First-principles data

At the r²SCAN level, tetragonal Sr₆Si₂NH in P4/m shows a hole effective mass in the heaviest direction of 1.45 mₑ, a VB1–VB2 splitting at the VBM of 0.00 eV, a smallest vertical gap to the next band up among states near the conduction band edge of 0.00 eV, a minimum VB1–VB2 splitting over states near the VBM of 0.00 eV and a mean effective mass m* of the heavier charge carrier of 0.54 mₑ.